r²SCAN predicts that Mg at the Σ7 (21-30)[0001] symmetric tilt grain boundary in hcp Ru (one solute atom per 0.61 nm²) (remark: not checked against measurements; the host has moments that may be an artifact) has a free-surface segregation energy, ΔE_seg^FS, relative to substitutional solute in bulk Ru, with the solute where cleavage leaves it (negative = segregation favored) of -1.99 eV.